Simulation summary

When the reaction Ge-Se + H2 → Ge-H + H-Se of one molecule with one Ge-Se bond in amorphous GeSe (at one 2.4 Å bond picked for a low product, with the attacked Ge bonded to 4 Se, and the leaving Se to 2 Ge at an angle of 94° to the bond, at the transition state) is calculated with r2SCAN+rVV10 (remark: a learned potential made the glass), the Bader charge of the attacked Ge is 1.03 e, the Bader charge of the leaving Se is -0.42 e, the Bader charge of the molecule's attacking H is -0.28 e and the Bader charge of the transferred H is 0.16 e.
We ran r2SCAN+rVV10 on the reaction Ge-O + CH3OH → Ge-OCH3 + H-O of one molecule with one Ge-O bond in amorphous GeO2 network (reacted configuration for one typical 1.76 Å bond, starting first shell of attacked Ge: 4 O, of departing O: 2 Ge, starting angle at O 116°) (remark: a learned potential made the glass) and found that its Bader charge of the attacked Ge is 2.48 e, its Bader charge of the leaving O is -1.22 e, its Bader charge of the molecule's O is -1.18 e and its Bader charge of the transferred H is 0.64 e.
When the reaction Ge-Se + H2S → Ge-SH + H-Se of one molecule with one Ge-Se bond in amorphous GeSe2 network (single representative site in the absence of the molecule, bond length 2.36 Å, bond angle 102° at Se, nearest neighbors 4 Se for the attacked Ge and 2 Ge for the leaving Se) is calculated with r2SCAN+rVV10 (remark: a learned potential made the glass), the Bader charge of the attacked Ge is 0.96 e and the Bader charge of the leaving Se is -0.49 e.